Within r2SCAN, a (101) slab of NbIr (~9 Å thick, outermost Nb replaced by V) is found to have a magnetic moment of 0.39 μ_B/atom. A (101) slab of EuAgSeF (~11 Å thick, outermost Se replaced by S) was studied in r2SCAN, where its magnetic moment equals 1.75 μ_B/atom. A (110) slab of CrIr4 (film thickness ~8 Å, {210}-oriented with respect to the parent cubic axes, Au in place of the outermost Ir) was studied in LDA, where its magnetic moment equals 0.17 μ_B/atom. Within BEEF-vdW, tetragonal Mn3CuIn4 [#139] (remark: not the ground state) is found to have a magnetic moment of 1.23 μ_B/atom. Within PBEsol+SOC, cubic MnRh2Ga [#225] is found to have a magnetic moment of 1.03 μ_B/atom. A (110) film of Fe4Ge (about 9 Å thick, with Co for the outermost Fe) was studied in HSE06, where its magnetic moment equals 2.10 μ_B/atom. The (010) surface of Na3SbCo2O6 [C2/m] (13.6 Å film) was studied in r2SCAN, where its magnetic moment equals 0.50 μ_B/atom. Within optB88-vdW, orthorhombic RuAg6IrPd [#44] is found to have a magnetic moment of 0.25 μ_B/atom. hexagonal Ti2Cu3Si [#194] was studied in r2SCAN, where its magnetic moment equals 0.45 μ_B/atom. The (001) surface of RbTiSe2 [C2/c] (8.3 Å film) was studied in GAM, where its magnetic moment equals 0.25 μ_B/atom. Within r2SCAN, cubic VMnRuCo(110) surface [#216] (4.1 Å thick layer) (remark: doubtful) is found to have a magnetic moment of 1.10 μ_B/atom. Within SOGGA11, cubic Ti8V3CrIr4 [#221] is found to have a magnetic moment of 0.00 μ_B/atom. rhombohedral RbNdS2(11-20) surface [#166] (4.1 Å thick layer) was studied in PBEsol, where its magnetic moment equals 0.75 μ_B/atom. Within r2SCAN, the (010) surface of MoGaO3 [C2/c] (9.1 Å film) (remark: not the ground state; doubtful: the cell's symmetry or starting geometry may have kept it from a lower structure) is found to have a magnetic moment of 0.20 μ_B/atom. hexagonal Fe3Al (triiron aluminide) [#194] was studied in PBEsol, where its magnetic moment equals 1.58 μ_B/atom. Experiment gives Fe3Al (Fm-3m) a saturation moment per atom of 1.3 μB. A nanosheet of monoclinic Mo4ReS9Te [#8] (1-layer) was studied in HSE06+D3(BJ), where its magnetic moment equals 0.04 μ_B/atom. orthorhombic TiVO4(110) surface [#51] (6.6 Å thick layer) was studied in HISS, where its magnetic moment equals 0.17 μ_B/atom. tetragonal Sc4FeZn3(110) surface [#123] (11.3 Å thick layer) was studied in r2SCAN, where its magnetic moment equals 0.10 μ_B/atom. Within GAM, trigonal Mn2Co3Ge [#164] is found to have a magnetic moment of 1.57 μ_B/atom. rhombohedral CuO2Br(11-20) surface [#166] (7.9 Å thick layer) was studied in HSE06, where its magnetic moment equals 0.32 μ_B/atom. A sheet of Cr2Se2ClI [Pmm2] (1 layer) was studied in HSE06, where its magnetic moment equals 1.00 μ_B/atom. The (11-20) surface of Co4Pd [R-3m] (8.9 Å film) was studied in HSE06 (remark: doubtful: the cells may be in different spin or electronic states, so their differences needn't come from the stated change), where its magnetic moment equals 1.66 μ_B/atom. Within HSE06, tetragonal MnFeAl [#107] is found to have a magnetic moment of 1.95 μ_B/atom. Within PBEsol+SOC, tetragonal PtNi4Cu4(100) surface [#139] (3.8 Å thick layer) is found to have a magnetic moment of 0.36 μ_B/atom. trigonal Mo3MnGa2C2(11-20) surface [#156] (7.5 Å thick layer) was studied in r2SCAN, where its magnetic moment equals 0.42 μ_B/atom. The (11-20) surface of CrTiHfN3 [P3m1] (4.6 Å film) was studied in r2SCAN (remark: not the ground state), where its magnetic moment equals 0.62 μ_B/atom. Within PBEsol, orthorhombic ErPt [#62] is found to have a magnetic moment of 1.30 μ_B/atom. tetragonal Co4PdPt4Ni4 [#87] was studied in PBEsol, where its magnetic moment equals 0.91 μ_B/atom. Within PBEsol, the (001) surface of SrRuPb2O6 [P21/c] (4.1 Å film) is found to have a magnetic moment of 0.00 μ_B/atom. Within r2SCAN, tetragonal FeCoRu2Ga4 [#107] (remark: doubtful) is found to have a magnetic moment of 0.24 μ_B/atom. orthorhombic Cr2Pd6Ni(001) surface [#69] (11.6 Å thick layer) was studied in PBEsol (remark: not the ground state), where its magnetic moment equals 0.60 μ_B/atom. tetragonal ZrTaCoSi2 [#119] was studied in PBEsol, where its magnetic moment equals 0.31 μ_B/atom.